DFT results

At the GGA-PBE level, the (001) surface of NiAsSe [P213] (11.8 Å film) shows a work function of 4.8 eV.

At the GGA-PBE level, the (11-20) surface of hcp Fe [P63/mmc] (4.9 Å film) (remark: doubtful) shows a work function of 3.8 eV. In experiments on Fe (α), the work function is 4.5 eV (polycrystal, from Richardson plot, thermionic emission).

According to LDA, the (001) surface of Cu5Zn2 [C2/m] (17.5 Å film) has a work function of 4.7 eV.

According to LDA, a Ta dopant on a W site in a sheet of ordered W0.5Mo0.5S1.5Te0.5 (25% Ta) (remark: doubtful) has a work function of 6.0 eV.

According to r²SCAN, the (110) surface of KHg2 [Imma] (4.3 Å film) has a work function of 2.7 eV.

At the GGA-PBEsol level, a (0001) thin film of HfSn2 (about 13 Å thick, with Sb for the outermost Sn) shows a work function of 4.2 eV.

According to GGA-PBE, the (11-20) surface of AuCuSn2 [P-6m2] (4.3 Å film) has a work function of 4.3 eV.

According to revPBE, the (11-20) surface of GeSi3C3Sn [P3m1] (5.0 Å film) has a work function of 4.4 eV.